Computed values

Task: estimate the r2SCAN result for the In_{Si}-Ni_{i} complex in Si (charge -1) (remark: such values missed their lab check; one k-point can split like atoms by about 0.3 eV; the frozen core may make Si's shifts 10 to 20% too large).
Answer: initial-state EB(defective) − EB(pristine) for Si 2p, averaged over 3 atoms 2.5 Å from the defect center -0.75 eV, initial-state EB(defective) − EB(pristine) for Si 2p, averaged over 3 atoms 2.8 Å from the defect center -0.27 eV, initial-state EB(defective) − EB(pristine) for Si 2p, averaged over 3 atoms 3.2 Å from the defect center -0.18 eV, initial-state ΔBE(Si 2p) vs. defect-free crystal (single atom at r = 4.1 Å from defect center) -0.69 eV, initial-state EB(defective) − EB(pristine) for Si 2p, averaged over 4 atoms 4.2 Å from the defect center -0.33 eV and initial-state EB(defective) − EB(pristine) for Si 2p, averaged over 3 atoms 5.2 Å from the defect center -0.20 eV

Task: estimate the G0W0@ωB97X-D3(BJ)//ωB97X-D3(BJ) result for gaseous BFBr (name: bromofluoroboron) (remark: not checked against measurements).
Answer: IE of occupied level 7, numbered from the top with degenerate levels merged 17.5 eV, IE of occupied level 8, numbered from the top with degenerate levels merged 17.8 eV, IE of occupied level 9, numbered from the top with degenerate levels merged 20.2 eV, IE of occupied level 10, numbered from the top with degenerate levels merged 25.2 eV and IE of occupied level 11, numbered from the top with degenerate levels merged 39.0 eV

Q: What does r²SCAN-D4/SMD//B3LYP-D4 with no outer waters give for the aqueous conversion of [Ni(C2H3O2)3(H2O)3]⁻ (octahedral, triplet, ligand bound by 3 carboxyl O) to [Ni(C2H3O2)3(H2O)2]⁻ (octahedral, triplet, ligand bound by 4 carboxyl O) (balanced by liquid water; ligand, in any protonation state: acetate) (remark: not checked against measurements)?
A: The Gibbs energy change under standard-state conditions at 25 °C is 1.0 kJ mol⁻¹.

Task: estimate the DD-r²SCAN + one-dimensional multiphonon theory with HSE06 coupling result for the B_{Si}-Mg_{Si} complex in 4H-SiC (on the quasi-cubic site of Si and the quasi-cubic site of Si, net spin 1 μB at charge -2 and 0 μB at charge -3, in a metastable form at charge -3) (remark: the pair isn't bound at some charges; from an extrapolated curve; other routes probably dominate; such values missed their lab check badly, and real capture can be far faster).
Answer: direct multiphonon-emission cross section for valence-band hole capture at room temperature, q = -3 3.1e-23 cm²

Task: estimate the r²SCAN+rVV10 result for a B atom (bonded to 3 C, and to 3 Ir of the surface) of intact adsorbed BMe3 on bare Ir(111) (coverage 0.98 per nm²) (remark: at best metastable, as a reacted form is lower).
Answer: B–C bond length 1.61 angstrom, shortest B–Ir bond length to the surface 2.55 angstrom, maximum B–Ir bond distance to the substrate 2.57 angstrom and vertical position with respect to the top non-H surface atom prior to adsorption 2.1 angstrom

Q: What does PBEsol on r²SCAN geometries give for an excess Y atom in non-crystalline TaN (relaxed from the largest voids, mean over sites) (remark: the same calculation in r2SCAN missed its lab check; a learned potential made the glass; an estimate, as the glass settled further at some sites; single hops understate the barrier to diffusion)?
A: The E_sol at the saddle point of the easiest hop, referenced to bulk Y is 1.40 eV.

Q: What does HSE06 give for an O atom (bonded to 1 O at 1.46 Å and 2 Al at 1.87 to 1.90 Å; bonded to the added O; 3.4 Å into the amorphous Al2O3 from the interface) at interstitial O (charge 0; 2.9 Å into the amorphous Al2O3 from the interface) in a stack of a-Al2O3 on a-InGa3Zn2O8 (remark: one small model of the interface; includes a wider rearrangement of the stack)?
A: The IAO atomic charge of oxygen in the electronic ground state is -0.46 e.

Q: What does PBEsol ΔSCF on r²SCAN+rVV10 geometries give for a Ru atom (in C5H5Ru; bonded to 5 C, and to 3 O of the surface) of the adsorbed product of the step O-H* + RuCp2 → O-Ru(C5H5)* + CpH on hydroxylated α-Al2O3(0001), with 15.3 bridging OH per nm² (coverage 0.73 per nm²) (remark: not checked against measurements; the product may have lower forms; less sure for a transition metal in a compound)?
A: The core-level Ru 3d5/2 binding-energy shift (relative to Ru bonded to 10 C in gaseous RuCp2) is -1.05 eV.

Q: What does r²SCAN on HSE06 geometries give for Mo_{Sn} in rutile SnO2 in P42/mnm, #136 (charge 0, spin 1, about C2h symmetry, nucleus: Sn with 6 O at 2.06 to 2.07 Å, 3.72 Å from the atom with the most spin, mean of 2 alike)?
A: The spin density integrated over the atom's Voronoi cell is 0.004 electrons.

Task: estimate the r²SCAN+rVV10//rev-vdW-DF2 result for SiF3CH3 adsorbed on Si-terminated HfSi(210) (axes b < c < a) (remark: the same calculation in rev-vdW-DF2 missed its lab check).
Answer: adsorption energy (negative values indicate binding) -0.69 eV and formation energy relative to CH4(g), SiH4(g), HF(g) and H2(g) -4.80 eV

Q: What does PBEsol give for a 3-atom Bi cluster on bare WC(0001), ending in W (lowest form found, unreacted with the surface) (remark: the same calculation in r2SCAN+rVV10 missed its lab check)?
A: The binding energy per atom relative to isolated adatoms (positive = bound) is 0.11 eV, the energy required to detach a single atom from the cluster onto the bare surface as an isolated adatom is 0.29 eV and the cluster binding energy per atom with respect to atoms in vacuum (> 0 if bound) is 4.54 eV.

Task: estimate the DD-PBE0 on HSE06 geometries result for Hf_{Y} in cubic Y2O3 in Ia-3, #206 (charge 0, spin 1/2, on the Y site with 6 O at a mean 2.28 Å, about C1 symmetry, nucleus: Y with 6 O at 2.24 to 2.38 Å, 3.82 Å from the atom with the most spin).
Answer: spin density integrated over the atom's Voronoi cell 0.158 electrons

Q: What does HSE06 give for a Ga dangling bond (backed by two As and one O) with Ge in place of the Ga near the interface of Al2O3 on cation-terminated In0.5Ga0.5As(001) (0.3 Å into the In0.5Ga0.5As from interface 2, the lower cation-terminated (001) face of In0.5Ga0.5As against Al2O3) (remark: one site in one model)?
A: The total spin moment in charge state 0 is 0.00 μ_B, the shortest bond distance from the Ge atom, to a neighbouring O, charge state 0 is 1.833 angstrom and the IAO charge of the Ge atom, charge state 0 is 0.59 e.

Task: estimate the r²SCAN+rVV10 result for a single Ta adatom on Cu(100) under 1.5% of biaxial tension (remark: functionals disagree on its spin).
Answer: nearest-neighbour distance to Cu at the saddle point for the most facile hop 2.32 angstrom, height above the topmost atom of the clean surface at the saddle point of the lowest-barrier hop 1.53 angstrom, q_Bader(TS), lowest-barrier hop 0.69 e and adatom local spin magnetic moment, magnitude, by Hirshfeld analysis at the saddle of the minimum-barrier hop 1.63 μ_B

Task: estimate the r2SCAN result for the Al_Ru–P_Ru defect pair in Ru in P63/mmc, #194 (96-site supercell, 4.25 Å apart, on lattice sites 4.27 Å apart, sharing 3 host neighbours) (remark: this method missed its lab check on indium's pairs in Cu and Ag; the interaction reaches far, so further shells and periodic images may matter).
Answer: binding energy Eb (positive values indicate an attractive interaction) -0.299 eV

Task: estimate the BEEF-vdW on rescaled rev-vdW-DF2 geometries result for B in place of one Al atom in the top plane of the Al-terminated NiAl(100) surface (remark: the same calculation in rev-vdW-DF2 missed its lab check on pure metals).
Answer: solute segregation energy (zero at the corresponding site 5.7 Å deep, negative where this site is more stable) -1.17 eV